Crystal	Symmetry	System	Functional	Remark	Surface energy per unit area [J/m²]
(101) tetragonal Pb₂Pd surface	I4/mcm	4.5 Å film	PET-MAD-S 1.6 (machine-learned potential)	-	0.55
SnCdSeTe	R3m	(11-20) surface, 6.5 Å film	r²SCAN+SOC	doubtful: it includes the strain energy of another functional's geometry	0.17
(112̄0) trigonal NNbTa surface	P3m1	6.2 Å film	r²SCAN+SOC	doubtful: it includes the strain energy of another functional's geometry	2.82
(010) monoclinic GePd₂Si surface	P2₁/m	7.0 Å film	r²SCAN	doubtful: it includes the strain energy of another functional's geometry	1.33
WMo2Si6	Immm	(010) surface, 7.8 Å film	PBE	doubtful: it includes the strain energy of another functional's geometry	2.42
(100) tetragonal KLaO₆Ti₂ surface	I4̄2m	8.2 Å film	r²SCAN+rVV10	-	1.33
(110) tetragonal O₄SiTi surface	I4₁md	8.8 Å film	rigid-ion Morse (force field)	-	1.54
(110) cubic CrCsLiO₄ surface	F4̄3m	5.8 Å film	PBE	doubtful	0.20
(112̄0) trigonal C₃Ge₄Si surface	P3m1	6.7 Å film	PET-OMAD-S (machine-learned potential)	-	1.05
(100) orthorhombic MoW surface	Cmmm	4.7 Å film	LDA	doubtful: it includes the strain energy of another functional's geometry	4.42
(001) rutile O₂V surface	P4₂/mnm	5.4 Å film	PET-OMat-S (machine-learned potential)	-	1.23
(110) tetragonal CrN₂Ti surface	P4/mmm	6.2 Å film	PBEsol	-	1.39